Computed values

We ran DFT-r2SCAN on Nb2MoO6 (P2_1/c) and found that its atomic volume is 11.7 Å3/atom.

We ran DFT-r2SCAN on V2FeIr (P-4m2) and found that its atomic volume is 13.2 Å3/atom.

When NbGe5 (P2_1/c) is calculated with DFT-r2SCAN, the atomic volume is 19.9 Å3/atom.

We ran DFT-r2SCAN on Fe2SiN3 (Cmc2_1) and found that its atomic volume is 10.6 Å3/atom.

When CuAsF5 (Cc) is calculated with r²SCAN+rVV10, the atomic volume is 13.2 Å3/atom.

We ran r²SCAN+rVV10 on MgCoSb6 (C2/m) and found that its atomic volume is 26.6 Å3/atom.

We ran DFT-r2SCAN on RaHfO3 (Pm-3m) and found that its atomic volume is 15.0 Å3/atom.

We ran r²SCAN+U on Li11Cr3Ti4O18 (C2/m) and found that its atomic volume is 8.8 Å3/atom.